First-principles data

ordered GaSe0.25S0.75 in Pm by SevenNet-l3i5 (machine-learned potential) => bulk elastic modulus 27 GPa
ScInAl2N4 in I-4, -1.2% uniaxial strain along [001] by PBEsol => strain energy 0.477 meV atom⁻¹, uniaxial tensile stress (negative in compression) -1.028 GPa
InAuP2 in R3m by PW91 => calculated energy band gap 0.0 eV
ordered Hf0.75Zr0.25O2 in Amm2 by LDA => calculated lowest direct band-gap energy E_dir 4.342 eV